First-principles data

* Zn3S2Se (P3m1), (11-20) surface, 7.7 Å film: Stillinger-Weber (force field) surface energy γ 1.09 J/m^2
* Sn₄MgSe₃Te₂ (Cm): GGA-PBE heat of formation -0.48 eV atom⁻¹
* barium titanium niobium oxide (Ba₂TiNbO₆) (P4/mmm): r²SCAN (remark: doubtful: it includes the strain energy of another functional's geometry) heat of formation -3.23 eV atom⁻¹
* Nb₂Se₃SBr₄ (Cm): rev-vdW-DF2 (remark: doubtful: it includes the strain energy of another functional's geometry) mixing energy relative to NbSe₂Br₂ and NbS₂Br₂ in the C2/m structure 5.3 meV/atom